First-principles data

GGA-PBEsol run on LaPt₂Zn₃ (space group P6/mmm), Ag incorporated on the Zn sublattice, substitution level 1/18 (remark: doubtful) finished: substitution energy = 0.48 eV
r²SCAN run on Y6As5Bi (space group C2/m), (010) surface, 12.4 Å film finished: density of states within about 0.2 eV of the Fermi level = 0.091 states/eV per atom